AuZr₈(001) surface (I4/mmm), thickness t = 8.4 Å
functional: HSE06
density of states within about 0.2 eV of the Fermi energy: 0.622 states/eV per atom

Zn₂IrTi(110) surface (F4̄3m), thickness t = 12.9 Å
functional: r2SCAN+SOC
remark: doubtful: the cells may differ in a second way, such as a distortion that only some of them made, so their differences needn't come from the stated change
density of states within about 0.2 eV of the Fermi energy: 0.571 states/eV per atom

LaCa₃Ge₂(110) surface (Pmc2₁), thickness t = 4.2 Å
functional: r2SCAN+D3(BJ)-ATM
density of states within about 0.2 eV of the Fermi energy: 0.603 states/eV per atom

MoTa (P4mm)
functional: PBEsol
density of states within about 0.2 eV of the Fermi energy: 0.659 states/eV per atom

W2IrRh (I4/mmm), (100) surface, 9.7 Å film
functional: LDA
density of states within about 0.2 eV of the Fermi energy: 0.823 states/eV per atom

Zn₂Au₂Pd(101̄1) surface (R3̄m), thickness t = 10.8 Å
functional: r2SCAN
density of states within about 0.2 eV of the Fermi energy: 0.196 states/eV per atom

InBaP(100) surface (Pnma), thickness t = 15.2 Å
functional: r2SCAN+SOC
density of states within about 0.2 eV of the Fermi energy: 0.390 states/eV per atom

AgW₆ (C2/m)
functional: r2SCAN+rVV10
density of states within about 0.2 eV of the Fermi energy: 0.489 states/eV per atom

Pt₂RhB(100) surface (Pmmn), thickness t = 6.9 Å
functional: HSE12s
density of states within about 0.2 eV of the Fermi energy: 0.528 states/eV per atom

Zr₃Hf₂Se₄Te₆ (Cm), freestanding sheet, layer number N = 1
functional: rev-vdW-DF2
density of states within about 0.2 eV of the Fermi energy: 0.199 states/eV per atom

IrTi₃(010) surface (Immm), thickness t = 8.8 Å
functional: r2SCAN+SOC
density of states within about 0.2 eV of the Fermi energy: 1.209 states/eV per atom

GaIn₂Sr₄, (101̄1) thin film, film thickness ~14 Å, plane indexed on the ordered lattice, Ca replacing the outermost Sr atoms
functional: HSE06
density of states within about 0.2 eV of the Fermi energy: 0.759 states/eV per atom

InNiRhMg(110) surface (F4̄3m), thickness t = 8.8 Å
functional: vdW-DF3-opt1
density of states within about 0.2 eV of the Fermi energy: 0.533 states/eV per atom

PdRh₂Ru(110) surface (P4/mmm), thickness t = 3.8 Å
functional: PBEsol
density of states within about 0.2 eV of the Fermi energy: 2.042 states/eV per atom

Al₆IrSi₂(101̄0) surface (P6̄2m), thickness t = 11.5 Å
functional: LDA
density of states within about 0.2 eV of the Fermi energy: 0.278 states/eV per atom

TaWSi4 (P4/mmm), (110) surface, 6.8 Å film
functional: PBEsol
density of states within about 0.2 eV of the Fermi energy: 0.712 states/eV per atom

Pd3Ni3Ge2Si (P-62m), (10-10) surface, 10.7 Å film
functional: r2SCAN
density of states within about 0.2 eV of the Fermi energy: 0.404 states/eV per atom

Zr₂Mg (C2/m)
functional: LDA
density of states within about 0.2 eV of the Fermi energy: 0.741 states/eV per atom
mean Fermi velocity ⟨vF⟩: 3.657 10⁵ m/s

In₄Ag₂RhBa(112̄0) surface (R3̄m), thickness t = 9.2 Å
functional: r2SCAN
density of states within about 0.2 eV of the Fermi energy: 0.502 states/eV per atom

CuCo₂Hf₃(110) surface (P4/mmm), thickness t = 8.9 Å
functional: PBEsol
density of states within about 0.2 eV of the Fermi energy: 0.899 states/eV per atom

Hf2VS6 (R-3), sheet, 1 layer
functional: r2SCAN+D3(BJ)
density of states within about 0.2 eV of the Fermi energy: 0.333 states/eV per atom
spin polarization near the Fermi level: 97.14 %
maximum local spin moment: 1.181 Bohr magnetons

V2RhC (P63/mmc), (11-20) surface, 5.7 Å film
functional: r2SCAN
density of states within about 0.2 eV of the Fermi energy: 0.943 states/eV per atom

Pd₃Rh₂(0001) surface (R3̄m), thickness t = 11.1 Å
functional: r2SCAN
density of states within about 0.2 eV of the Fermi energy: 2.286 states/eV per atom

Al₂ZnPt₃Zr₃(010) surface (Amm2), thickness t = 18.3 Å
functional: r2SCAN
density of states within about 0.2 eV of the Fermi energy: 0.569 states/eV per atom